Computed values

## AgCu (R-3m), (11-20) surface, 8.3 Å film
vdW-DF-cx results
surface energy: 1.60 J/m²

## R-Nb₂O₅ (C2/m, no. 12), Si atom occupying an O lattice site (Si_O) (next to 2 Nb), 1/30 substitution
r²SCAN results
net spin moment of the cell: 0.000 μB
largest spin moment on one atom: 0.000 μB

## In₅SnSb₂AsTe (P1, no. 1)
BEEF-vdW results
computed band gap: 0.00 eV

## ThPdPb (F-43m, no. 216), neutral Pd monovacancy (V_Pd), 24-atom cell, chemical potentials of the pure elements
HSE06 results
remark: doubtful: it includes the strain energy of another functional's geometry
formation energy: 2.42 eV

## TiCrAl₆ (P4/mmm, no. 123), neutral Cr monovacancy (V_Cr), 32-atom cell, chemical potentials of the pure elements
HSE06 results
remark: doubtful: it includes the strain energy of another functional's geometry
formation energy: 1.57 eV

## Ga₆Se₅S (Cm, no. 8), atomically thin sheet, number of layers: 1
r2SCAN+D3(BJ) results
mean distance to the nearest neighbour: 2.419 Å
height between the outermost atoms: 4.795 Å
lattice constant a: 3.730 Å
lattice constant b: 19.33 Å

## MgLaNi2P2 (P-3m1), (11-20) surface, 5.9 Å film
LDA results
remark: doubtful: it includes the strain energy of another functional's geometry
surface energy: 1.52 J/m²

## RbSbO₂(001) (C2/c, no. 15), thickness t = 4.7 Å
PBEsol results
ionization energy: 4.44 eV

## Ga₃N₂As (P3m1, no. 156)
PBEsol results
density of states within about 0.4 eV of the Fermi level: 0.146 states/eV per atom

## MgMnP (P4/nmm, no. 129)
PBEsol results
volume: 14.1 Å³ per atom

## BeZnS₂ (I-42d, no. 122), neutral Zn monovacancy (V_Zn), 32-atom cell, chemical potentials of the pure elements
LDA results
remark: doubtful: it includes the strain energy of another functional's geometry
formation energy: 4.22 eV

## YAlSi (I41md)
HSEsol results
computed band gap: 0.00 eV

## Mg₂InSbO₆ (R3, no. 146)
PBEsol results
shear modulus (Hill average): 80.14 GPa
Young's modulus (Hill average): 205.3 GPa
elastic constant C11: 276.0 GPa
elastic constant C12: 115.2 GPa

## Sn2Ge2S3Se5, In substituting for Ge (next to 2 S and 4 Se) in a sheet, 1 in 4
rev-vdW-DF2 results
computed widest gap near the Fermi level: 0.414 eV
computed gap between filled and empty levels: 0.000 eV

## Ti₅Mo₃C₂N₂ (C2, no. 5), neutral Mo monovacancy (V_Mo) (next to 1 C and 2 N), 36-atom cell, chemical potentials of the pure elements
BEEF-vdW results
remark: doubtful: it includes the strain energy of another functional's geometry
formation energy: 2.57 eV

## Ge₁₁Si (P-4m2, no. 115), neutral Ge monovacancy (V_Ge) (site 5 of 6), Ge-rich limit, 48-atom supercell
PBEsol results
formation energy: 2.18 eV

## Mg₂Pd₅Ag₄Au (Cm, no. 8)
r²SCAN results
formation energy: -0.30 eV per atom

## Ge₃N₄, (0001)-cut slab, ca. 8 Å thick, outermost nitrogen exchanged for phosphorus
LDA results
electron affinity: 4.98 eV

## HfTiSi₂O₈ (C222, no. 21)
r²SCAN results
computed widest gap near the Fermi level: 2.817 eV
computed gap between filled and empty levels: 2.817 eV

## SrFeRhAs2 (I-4m2)
v2-sregTM results
density of states within about 0.2 eV of the Fermi level: 0.450 states/eV per atom

## TaCu₂Al (P4mm, no. 99)
SevenNet-l3i5 (machine-learned potential) results
remark: without LO-TO splitting
highest zone-center phonon: 332 cm⁻¹

## Rh₃Ni₂ (I4/mmm, no. 139), Au atom occupying a Rh lattice site (Au_Rh) (next to 4 Ni and 8 Rh), 1/15 substitution
r2SCAN+SOC results
density of states within about 0.4 eV of the Fermi level: 1.588 states/eV per atom

## Ca3Pd7Ag2 (C2/m), neutral Pd vacancy (6-fold site), 36-atom cell, from the pure elements
HSE06 results
remark: doubtful: it includes the strain energy of another functional's geometry
formation energy: 1.62 eV

## Nb₄B₂SnAs (P-6m2, no. 187)
HSE06 results
remark: doubtful: it includes the strain energy of another functional's geometry
formation energy: -0.71 eV per atom

## GaAlSeS (P-3m1, no. 164)
r2SCAN+D3(BJ) results
electron effective mass: 0.53 electron masses

## HfTiMoNi (P4mm)
PET-OMat-S (machine-learned potential) results
bulk modulus: 154 GPa

## Ca2CuN2 (I4/mmm), neutral Ca interstitial, 25-atom cell
r²SCAN results
remark: doubtful: the average over energy may be far from the value at the Fermi level itself, and can even change the other way
density of states within about 0.4 eV of the Fermi level: 0.558 states/eV per atom

## HfAsO4F (C2/m), Se substituting for O (site 1 of 3), 1 in 16
M06-SX results
computed widest gap near the Fermi level: 4.916 eV
computed gap between filled and empty levels: 4.916 eV

## HfZr₄TiN₆ (P3m1, no. 156), neutral Zr monovacancy (V_Zr) (site 2 of 4), 36-atom cell, chemical potentials of the pure elements
r2SCAN+SOC results
formation energy: 2.87 eV

## Sn₂SSe₃ (R-3m, no. 166), atomically thin sheet, 2 ML
HSE06+D3 results
computed band gap: 1.39 eV

## ZrMnIn₃ (P2/m, no. 10)
PBEsol results
remark: not the ground state
density of states within about 0.4 eV of the Fermi level: 0.613 states/eV per atom
spin polarisation near the Fermi level: -7.97 %
largest spin moment on one atom: 3.581 μB
energy of mixing from Mn2In3 and Zr2In3 in the P4/m structure: 12.16 meV/atom

## La8Al2Sb2Se3S (C2/m)
r²SCAN results
density of states within about 0.4 eV of the Fermi level: 0.504 states/eV per atom
energy of mixing from La4AlSbSe2 and La4AlSbS2 in the P2/m structure: 0.950 meV/atom